First-principles data

1. Rh(cyclo[C(CH$_{2}$)CHCHCHCH])/Rh(111): rev-vdW-DF2 d$_{min}$(Rh_ads-Rh_surf) 2.44 angstrom, minimum bond length from adsorbed-species carbon to surface rhodium 2.16 angstrom, d_Rh–C of the adsorbed species 2.01 angstrom, r$_{max}$(C–C), adsorbate-internal bonds 1.49 angstrom